Relaxed structures from a DFT study of pyridine adsorbed on bare anatase TiO2(001)

They can include metastable forms and reference structures, such as a clean host or a free molecule. Learned potentials proposed many of the starting structures, and made any amorphous part.

A slab (C5H5NO72Ti36), relaxed in r2SCAN+rVV10 with the first 54 atoms held:
119
Lattice="11.3252 0 0 0 11.3252 0 0 0 29" pbc="T T F"
O 3.769 2.027 5
O 7.544 2.027 5
O 11.319 2.027 5
O 3.769 5.802 5
O 7.544 5.802 5
O 11.319 5.802 5
O 3.769 9.577 5
O 7.544 9.577 5
O 11.319 9.577 5
Ti 3.769 3.681 5.552
Ti 7.544 3.681 5.552
Ti 11.319 3.681 5.552
Ti 3.769 7.456 5.552
Ti 7.544 7.456 5.552
Ti 11.319 7.456 5.552
Ti 3.769 11.231 5.552
Ti 7.544 11.231 5.552
Ti 11.319 11.231 5.552
O 1.882 0.134 5.915
O 5.657 0.134 5.915
O 9.432 0.134 5.915
O 1.882 3.909 5.915
O 5.657 3.909 5.915
O 9.432 3.909 5.915
O 1.882 7.684 5.915
O 5.657 7.684 5.915
O 9.432 7.684 5.915
O 3.769 3.637 7.476
O 7.544 3.637 7.476
O 11.319 3.637 7.476
O 3.769 7.412 7.476
O 7.544 7.412 7.476
O 11.319 7.412 7.476
O 3.769 11.187 7.476
O 7.544 11.187 7.476
O 11.319 11.187 7.476
Ti 1.881 3.761 7.87
Ti 5.657 3.761 7.87
Ti 9.432 3.761 7.87
Ti 1.881 7.536 7.87
Ti 5.657 7.536 7.87
Ti 9.432 7.536 7.87
Ti 1.881 11.311 7.87
Ti 5.657 11.311 7.87
Ti 9.432 11.311 7.87
O 1.881 1.839 8.29
O 5.657 1.839 8.29
O 9.432 1.839 8.29
O 1.881 5.614 8.29
O 5.657 5.614 8.29
O 9.432 5.614 8.29
O 1.881 9.389 8.29
O 5.657 9.389 8.29
O 9.432 9.389 8.29
O 9.416 7.508 9.847
O 1.829 3.719 9.87
O 5.655 3.717 9.856
O 9.489 3.718 9.87
O 1.895 7.506 9.85
O 5.659 7.499 9.861
O 1.919 11.276 9.851
O 5.661 11.289 9.858
O 9.399 11.277 9.851
Ti 1.858 1.872 10.264
Ti 5.663 1.877 10.286
Ti 9.466 1.871 10.266
Ti 1.823 5.645 10.303
Ti 5.656 5.646 10.283
Ti 9.484 5.646 10.298
Ti 1.9 9.408 10.255
Ti 5.66 9.426 10.268
Ti 9.412 9.408 10.256
O 11.319 9.309 10.633
O 0.001 1.636 10.656
O 3.749 1.78 10.692
O 7.574 1.786 10.695
O 3.769 5.49 10.675
O 7.54 5.482 10.671
O 11.316 5.594 10.682
O 3.784 9.294 10.662
O 7.531 9.298 10.664
O 5.659 2.025 12.24
O 5.658 5.801 12.246
O 1.897 5.9 12.221
O 9.402 5.923 12.209
O 1.892 9.567 12.199
O 5.657 9.639 12.23
O 9.421 9.57 12.199
O 1.807 2.021 12.279
O 9.522 2.014 12.281
Ti 11.32 9.436 12.543
Ti 0.002 1.523 12.631
Ti 3.763 1.83 12.595
Ti 7.564 1.854 12.6
Ti 3.753 5.584 12.572
Ti 7.559 5.573 12.572
Ti 3.778 9.367 12.586
Ti 7.536 9.375 12.594
Ti 11.308 6.091 12.778
O 7.586 3.901 13.133
O 3.797 7.723 13.142
O 3.743 0.183 13.164
O 7.585 0.212 13.199
O 3.722 3.914 13.154
O 7.514 7.739 13.15
O 11.311 11.217 13.221
O 11.317 7.901 13.394
O 11.278 5.044 14.034
H 1.823 3.327 14.451
N 0.054 2.277 14.642
H 9.599 1.286 14.989
C 1.049 3.02 15.143
C 10.369 1.902 15.442
C 1.086 3.379 16.481
C 10.322 2.253 16.776
H 1.913 3.972 16.846
C 0.043 2.999 17.307
H 9.486 1.934 17.385
H 0.039 3.281 18.353

A slab (C5H5NO72Ti36), relaxed in r2SCAN+rVV10 with the first 54 atoms held:
119
Lattice="11.3252 0 0 0 11.3252 0 0 0 29" pbc="T T F"
O 3.769 2.027 5
O 7.544 2.027 5
O 11.319 2.027 5
O 3.769 5.802 5
O 7.544 5.802 5
O 11.319 5.802 5
O 3.769 9.577 5
O 7.544 9.577 5
O 11.319 9.577 5
Ti 3.769 3.681 5.552
Ti 7.544 3.681 5.552
Ti 11.319 3.681 5.552
Ti 3.769 7.456 5.552
Ti 7.544 7.456 5.552
Ti 11.319 7.456 5.552
Ti 3.769 11.231 5.552
Ti 7.544 11.231 5.552
Ti 11.319 11.231 5.552
O 1.882 0.134 5.915
O 5.657 0.134 5.915
O 9.432 0.134 5.915
O 1.882 3.909 5.915
O 5.657 3.909 5.915
O 9.432 3.909 5.915
O 1.882 7.684 5.915
O 5.657 7.684 5.915
O 9.432 7.684 5.915
O 3.769 3.637 7.476
O 7.544 3.637 7.476
O 11.319 3.637 7.476
O 3.769 7.412 7.476
O 7.544 7.412 7.476
O 11.319 7.412 7.476
O 3.769 11.187 7.476
O 7.544 11.187 7.476
O 11.319 11.187 7.476
Ti 1.881 3.761 7.87
Ti 5.657 3.761 7.87
Ti 9.432 3.761 7.87
Ti 1.881 7.536 7.87
Ti 5.657 7.536 7.87
Ti 9.432 7.536 7.87
Ti 1.881 11.311 7.87
Ti 5.657 11.311 7.87
Ti 9.432 11.311 7.87
O 1.881 1.839 8.29
O 5.657 1.839 8.29
O 9.432 1.839 8.29
O 1.881 5.614 8.29
O 5.657 5.614 8.29
O 9.432 5.614 8.29
O 1.881 9.389 8.29
O 5.657 9.389 8.29
O 9.432 9.389 8.29
O 9.417 3.731 9.848
O 1.885 3.73 9.852
O 5.658 3.723 9.858
O 1.907 7.501 9.855
O 5.651 7.509 9.86
O 9.405 7.5 9.853
O 1.824 11.279 9.871
O 5.646 11.274 9.859
O 9.491 11.277 9.872
Ti 1.842 1.864 10.287
Ti 5.656 1.873 10.281
Ti 9.461 1.863 10.282
Ti 1.898 5.637 10.253
Ti 9.405 5.635 10.255
Ti 5.655 5.652 10.268
Ti 1.839 9.418 10.278
Ti 5.655 9.427 10.291
Ti 9.469 9.413 10.282
O 11.316 5.573 10.637
O 3.759 1.746 10.674
O 7.547 1.729 10.669
O 11.315 1.879 10.699
O 3.776 5.518 10.659
O 7.529 5.528 10.661
O 0 9.24 10.665
O 3.748 9.323 10.691
O 7.556 9.329 10.683
O 1.866 2.044 12.242
O 5.66 2.004 12.239
O 9.428 2.084 12.225
O 1.884 5.748 12.203
O 9.423 5.742 12.203
O 5.65 5.8 12.228
O 5.654 9.54 12.246
O 9.482 9.468 12.249
O 1.824 9.524 12.275
Ti 11.315 5.661 12.541
Ti 3.763 1.795 12.58
Ti 7.554 1.776 12.582
Ti 3.772 5.557 12.586
Ti 7.532 5.566 12.595
Ti 3.758 9.326 12.594
Ti 7.562 9.332 12.594
Ti 11.308 2.287 12.699
Ti 0.003 9.062 12.7
O 3.746 0.129 13.129
O 7.581 0.107 13.104
O 3.777 3.902 13.137
O 7.523 3.92 13.147
O 3.749 7.664 13.128
O 7.557 7.673 13.155
O 11.322 4.018 13.304
O 11.304 7.384 13.266
O 11.315 1.129 14.021
H 1.651 11.268 14.097
N 11.283 10.108 14.375
C 0.703 11.303 14.637
H 9.671 8.923 14.966
C 10.335 9.723 15.284
C 0.861 0.281 16.077
H 1.664 0.949 16.362
C 10.269 10.226 16.544
C 11.286 11.137 16.964
H 9.516 9.865 17.23
H 0.026 0.091 18.009
